With DFT (r2SCAN), we obtain for an O atom (bonded to 3 Ga; 3.63 Å from the defect) at an O vacancy (charge 0; the missing O was bonded to 1 In and 2 Ga; nearest metals Ga at 1.6 Å, Ga at 1.8 Å, In at 2.3 Å, Zn at 2.9 Å and Zn at 3.0 Å) in amorphous-phase InGaZnO<sub>4</sub> (remark: such values missed their lab check; a learned potential made the glass) a ¹⁷O QCC (C_Q) of 5.09 MHz and a η<sub>Q</sub> of 0.36.